First-principles data

Crystal & System & Method & Remark & Result \\
\hline
conversion of adsorbed CH3CH(CH3)OH to adsorbed CH3C(CH3)OH plus adsorbed hydrogen on Ru(0001) covered beforehand by 1.3 COD per nm² & 1.59 nm² cell, cod: 1,5-cyclooctadiene & optB88-vdW//rev-vdW-DF2 & the same calculation in rev-vdW-DF2 missed its lab check on clean surfaces' barriers; any barrier to entering the layer is left out & ETS − E(gas-phase reactant) 0.12 eV \\
HCOOH(a) → HCO(a) + OH(a) on Mo(110) precovered with 2.9 × 10¹⁴ (CH3)3CN/cm² & in-plane cell area 1.75 nm² & RPBE//rev-vdW-DF2 & any barrier to entering the layer is left out & ETS − E(gas-phase reactant) 0.50 eV \\
the reaction Al(N(CH3)2)3* → Al(N(CH3)2)2* + N(CH3)2* on Al-terminated RuAl(100) precovered with 2.5 (Cp) per nm² & 1.61 nm² cell & optB88-vdW//rev-vdW-DF2 & the same calculation in rev-vdW-DF2 missed its lab check on clean surfaces' barriers; any barrier to entering the layer is left out & ETS − E(gas-phase reactant) -0.29 eV \\
the reaction Rh(cod)(Cp)* → Rh(cod)* + (Cp)* on Rh(211) precovered with 7.3 CO per nm² & 1.78 nm² cell, cod: 1,5-cyclooctadiene & optB88-vdW//rev-vdW-DF2 & the same calculation in rev-vdW-DF2 missed its lab check on clean surfaces' barriers & ETS − E(gas-phase reactant) -1.81 eV; ΔETS relative to the clean surface (gas-phase reference for both) 1.07 eV \\
reaction Ni(CH2CHCH2)(Cp)* → Ni(Cp)* + CH2CHCH2* on Ni/Si-terminated NiSi(111) precovered with 5.2 Cl per nm² & in-plane cell area 1.16 nm² & RPBE//rev-vdW-DF2 & the layer rearranges into a higher form than its reference, and a lower one may exist; the search may have missed a lower arrangement of the layer & ETS − E(gas-phase reactant) 2.28 eV \\